r2SCAN gives Ag3TaSSe3 (space group R3m) (-1% biaxial strain in the (11-20) plane) (remark: doubtful) an average electron effective mass of 0.56 m₀.